First-principles data

## amorphous InGaZnO4 (cooled at 270 K/ps), O atom (bonded to 1 In and 2 Ga at 1.84 to 2.14 Å), defect-free, quenched sample 7
LAK on r2SCAN geometries results
remark: such values missed their lab check; a learned potential made the glass
quadrupole coupling C_Q of ¹⁷O: 5.31 MHz

## amorphous Ga2O3, O atom (bonded to 3 Ga; 3.18 Å from the defect) at an O vacancy (charge 0; the missing O was bonded to 3 Ga; nearest metals Ga at 1.5 Å, Ga at 1.7 Å, Ga at 2.0 Å, Ga at 2.8 Å and Ga at 3.1 Å)
LAK on r2SCAN geometries results
remark: such values missed their lab check; a learned potential made the glass
quadrupole coupling C_Q of ¹⁷O: 4.58 MHz

## amorphous mixed oxide of indium, gallium and zinc in the atomic proportions 1:3:2, O atom (bonded to 1 In, 2 Ga and 1 Zn; 2.80 Å from the defect) at an O vacancy holding two H (charge +2; as one H on metal and a hydroxyl; the missing O was bonded to 1 Ga and 3 Zn; nearest metals Ga at 1.7 Å, Zn at 2.1 Å, Zn at 2.2 Å, Zn at 2.7 Å and Ga at 3.0 Å)
HSE06 on r2SCAN geometries results
remark: such values missed their lab check; a learned potential made the glass; includes a lasting rearrangement of the glass
quadrupole coupling C_Q of ¹⁷O: 2.58 MHz

## amorphous indium zinc oxide with an atomic In:Zn ratio of 5:1, O atom (bonded to 3 In at 2.05 to 2.17 Å), defect-free, quenched sample 1
r2SCAN with semicore states results
remark: such values missed their lab check; a learned potential made the glass
quadrupole coupling C_Q of ¹⁷O: -4.58 MHz

## amorphous In-Ga oxide (In:Ga = 1:5), O atom (bonded to 3 Ga at 1.83 to 1.90 Å), defect-free, quenched sample 2
r2SCAN with semicore states results
remark: such values missed their lab check; a learned potential made the glass
quadrupole coupling C_Q of ¹⁷O: 5.67 MHz

## amorphous In-Ga oxide (In:Ga = 1:1), O atom (bonded to 4 In; 2.82 Å from the defect) at interstitial H (charge -1; as H on metal; nearest metals In at 1.8 Å, Ga at 2.3 Å, Ga at 2.9 Å, In at 3.0 Å and Ga at 3.2 Å)
r2SCAN results
remark: such values missed their lab check; a learned potential made the glass; usually not the lowest form at this charge; the sign means little, as η is near 1
quadrupole coupling C_Q of ¹⁷O: -2.49 MHz
field-gradient asymmetry η: 0.97

## amorphous mixed oxide of indium, gallium and zinc in the atomic proportions 10:1:1, O atom (bonded to 4 In; 3.70 Å from the defect) at an O vacancy (charge +2; the missing O was bonded to 4 In; nearest metals In at 2.2 Å, In at 2.5 Å, In at 2.6 Å, In at 2.6 Å and In at 3.7 Å)
LAK on r2SCAN geometries results
remark: such values missed their lab check; a learned potential made the glass
quadrupole coupling C_Q of ¹⁷O: 1.57 MHz

## amorphous gallium zinc oxide with an atomic Ga:Zn ratio of 1:5, O atom (bonded to 5 Zn; 3.12 Å from the defect) at interstitial H (charge +1; as a hydroxyl; nearest metals Zn at 2.4 Å, Zn at 2.5 Å, Zn at 2.5 Å, Zn at 2.6 Å and Zn at 2.6 Å)
LAK on r2SCAN geometries results
remark: such values missed their lab check; a learned potential made the glass
quadrupole coupling C_Q of ¹⁷O: -1.97 MHz

## amorphous In-Ga-Zn oxide (In:Ga:Zn = 2:2:1), O atom (bonded to 1 In and 2 Ga; 3.15 Å from the defect) at interstitial H (charge -1; as a hydroxyl; nearest metals Zn at 2.3 Å, Ga at 2.4 Å, Ga at 2.4 Å, In at 2.8 Å and In at 2.9 Å)
LAK on r2SCAN geometries results
remark: such values missed their lab check; a learned potential made the glass; it may ionize in a larger cell; metals trap two of the electrons, and in HSE06 such forms are almost never as stable as charge +1
quadrupole coupling C_Q of ¹⁷O: 5.08 MHz

## amorphous mixed oxide of indium, gallium and zinc in the atomic proportions 2:1:1, O atom (bonded to 3 In and 1 Ga at 1.91 to 2.36 Å), defect-free, quenched sample 3
HSE06 on r2SCAN geometries results
remark: such values missed their lab check; a learned potential made the glass
quadrupole coupling C_Q of ¹⁷O: 3.29 MHz

## amorphous mixed oxide of indium, gallium and zinc in the atomic proportions 1:4:1, O atom (bonded to 3 Ga; 3.65 Å from the defect) at interstitial H (charge -1; as a hydroxyl; nearest metals Ga at 2.4 Å, Ga at 2.4 Å, Ga at 2.4 Å, Ga at 2.5 Å and Ga at 2.8 Å)
LAK on r2SCAN geometries results
remark: such values missed their lab check; a learned potential made the glass; it may ionize in a larger cell; metals trap two of the electrons, and in HSE06 such forms are almost never as stable as charge +1
quadrupole coupling C_Q of ¹⁷O: 3.47 MHz

## amorphous indium zinc oxide with an atomic In:Zn ratio of 1:1, O atom (bonded to 2 In and 2 Zn at 2.02 to 2.18 Å), defect-free, quenched sample 4
HSE06 on r2SCAN geometries results
remark: such values missed their lab check; a learned potential made the glass
quadrupole coupling C_Q of ¹⁷O: -2.58 MHz

## amorphous Ga-Zn oxide (Ga:Zn = 5:1), O atom (bonded to 3 Ga at 1.84 to 2.05 Å), defect-free, quenched sample 1
HSE06 on r2SCAN geometries results
remark: such values missed their lab check; a learned potential made the glass
quadrupole coupling C_Q of ¹⁷O: 6.85 MHz

## amorphous indium zinc oxide with an atomic In:Zn ratio of 2:1, O atom (bonded to 3 In; 3.66 Å from the defect) at an O vacancy holding two H (charge 0; as two H on metals; the missing O was bonded to 2 In and 2 Zn; nearest metals In at 2.1 Å, Zn at 2.2 Å, Zn at 2.3 Å, In at 2.3 Å and Zn at 3.3 Å)
HSE06 on r2SCAN geometries results
remark: such values missed their lab check; a learned potential made the glass
quadrupole coupling C_Q of ¹⁷O: 4.22 MHz

## amorphous In-Ga oxide (In:Ga = 1:2), O atom (bonded to 2 In and 2 Ga at 1.89 to 2.24 Å), defect-free, quenched sample 2
LAK on r2SCAN geometries results
remark: such values missed their lab check; a learned potential made the glass; the sign means little, as η is near 1
quadrupole coupling C_Q of ¹⁷O: 2.41 MHz

## amorphous indium gallium oxide with an atomic In:Ga ratio of 3:1, O atom (bonded to 4 In; 3.41 Å from the defect) at interstitial H (charge -1; as H on metal; nearest metals In at 1.9 Å, In at 2.0 Å, Ga at 3.0 Å, In at 3.1 Å and In at 3.4 Å)
r2SCAN results
remark: such values missed their lab check; a learned potential made the glass; usually not the lowest form at this charge; includes a lasting rearrangement of the glass
quadrupole coupling C_Q of ¹⁷O: 2.27 MHz
field-gradient asymmetry η: 0.74

## amorphous mixed oxide of indium, gallium and zinc in the atomic proportions 2:1:2, O atom (bonded to 2 In and 1 Ga; to 2 In, 1 Ga and 1 Zn without the defect; 2.26 Å from the defect) at an O vacancy holding two H (charge +2; as one H on metal and a hydroxyl; the missing O was bonded to 2 In, 1 Ga and 1 Zn; nearest metals Zn at 1.9 Å, In at 2.2 Å, Ga at 2.4 Å, In at 2.6 Å and Zn at 3.2 Å)
LAK on r2SCAN geometries results
remark: such values missed their lab check; a learned potential made the glass
quadrupole coupling C_Q of ¹⁷O: 4.55 MHz

## amorphous gallium zinc oxide with an atomic Ga:Zn ratio of 2:1, O atom (bonded to 2 Ga and 2 Zn; 2.98 Å from the defect) at interstitial H (charge +1; as a hydroxyl; nearest metals Ga at 2.4 Å, Zn at 2.5 Å, Ga at 2.7 Å, Ga at 2.8 Å and Zn at 2.8 Å)
HSE06 on r2SCAN geometries results
remark: such values missed their lab check; a learned potential made the glass
quadrupole coupling C_Q of ¹⁷O: 3.75 MHz

## amorphous mixed oxide of indium, gallium and zinc in the atomic proportions 3:1:2, O atom (bonded to 2 In and 1 Ga; 3.98 Å from the defect) at interstitial H (charge -1; as a hydroxyl; nearest metals Zn at 2.3 Å, Ga at 2.4 Å, Zn at 2.7 Å, In at 2.8 Å and Ga at 2.8 Å)
r2SCAN results
remark: such values missed their lab check; a learned potential made the glass; it may ionize in a larger cell; metals trap two of the electrons, and in HSE06 such forms are almost never as stable as charge +1; includes a lasting rearrangement of the glass
quadrupole coupling C_Q of ¹⁷O: 5.68 MHz
field-gradient asymmetry η: 0.40

## amorphous mixed oxide of indium, gallium and zinc in the atomic proportions 2:1:3, O atom (bonded to 2 In and 2 Zn; 3.92 Å from the defect) at an O vacancy (charge +2; the missing O was bonded to 1 In and 2 Zn; nearest metals Zn at 2.2 Å, Zn at 2.3 Å, In at 2.4 Å, Zn at 3.1 Å and In at 3.1 Å)
LAK on r2SCAN geometries results
remark: such values missed their lab check; a learned potential made the glass; the sign means little, as η is near 1
quadrupole coupling C_Q of ¹⁷O: -2.31 MHz

## amorphous In-Ga-Zn oxide (In:Ga:Zn = 1:1:2), O atom (bonded to 1 In, 1 Ga and 2 Zn at 1.91 to 2.21 Å), defect-free, quenched sample 1
HSE06 on r2SCAN geometries results
remark: such values missed their lab check; a learned potential made the glass; the sign means little, as η is near 1
quadrupole coupling C_Q of ¹⁷O: -2.13 MHz

## amorphous indium zinc oxide with an atomic In:Zn ratio of 1:3, O atom (bonded to 1 In and 3 Zn; 3.07 Å from the defect) at an O vacancy holding one H (charge +1; as H on metal; the missing O was bonded to 1 In and 3 Zn; nearest metals Zn at 1.7 Å, In at 2.1 Å, Zn at 2.2 Å, Zn at 2.5 Å and Zn at 3.1 Å)
r2SCAN results
remark: such values missed their lab check; a learned potential made the glass
quadrupole coupling C_Q of ¹⁷O: 1.87 MHz
field-gradient asymmetry η: 0.80

## amorphous In-Ga-Zn oxide (In:Ga:Zn = 4:1:1), O atom (bonded to 2 In and 1 Ga; 1.81 Å from the defect) at interstitial H (charge +1; as a hydroxyl; nearest metals Ga at 2.5 Å, In at 2.5 Å, In at 2.5 Å, Zn at 2.7 Å and In at 3.3 Å)
HSE06 on r2SCAN geometries results
remark: such values missed their lab check; a learned potential made the glass
quadrupole coupling C_Q of ¹⁷O: 2.57 MHz

## amorphous Ga-Zn oxide (Ga:Zn = 1:2), O atom (bonded to 4 Zn at 1.93 to 2.02 Å), defect-free, quenched sample 1
HSE06 on r2SCAN geometries results
remark: such values missed their lab check; a learned potential made the glass
quadrupole coupling C_Q of ¹⁷O: -1.89 MHz

## amorphous mixed oxide of indium, gallium and zinc in the atomic proportions 3:1:1, O atom (bonded to 3 In; 2.94 Å from the defect) at an O vacancy (charge +2; the missing O was bonded to 3 In; nearest metals In at 2.2 Å, In at 2.2 Å, In at 2.7 Å, In at 3.4 Å and In at 3.6 Å)
HSE06 on r2SCAN geometries results
remark: such values missed their lab check; a learned potential made the glass; includes a lasting rearrangement of the glass
quadrupole coupling C_Q of ¹⁷O: 3.85 MHz